First-principles data

DFT-PBEsol run on 90° (101) domain wall with head-to-tail polarization in ferroelectric Pca2_1 ZrO2, a twin that exchanges a and c, by the operation (c,-b,a) (remark: not checked against measurements) finished: wall energy = 538.6 mJ/m², barrier for the whole wall to move one step (with oxygen staying in its cation tetrahedron) = 42.1 mJ/m², change in polarization across the wall (with oxygen staying in its cation tetrahedron) = 75.6 μC/cm²